With DFT-PBEsol, we obtain for KBaBi in F-43m an arithmetic mean of the Voigt and Reuss shear moduli of 8.80 GPa, a VRH-averaged elastic modulus E of 22.86 GPa, a stiffness matrix element C11 of 33.46 GPa, a stiffness matrix element C12 of 11.76 GPa and a stiffness matrix element C44 of 7.64 GPa.

Calculations on LiFeZr2O6 in R3 with MACE-MPA-0 (machine-learned potential) yield an arithmetic mean of the Voigt and Reuss shear moduli of 54.86 GPa, a VRH-averaged elastic modulus E of 144.0 GPa, a stiffness matrix element C11 of 228.2 GPa, a stiffness matrix element C12 of 106.4 GPa, a stiffness matrix element C13 of 71.51 GPa and a stiffness matrix element C33 of 205.9 GPa.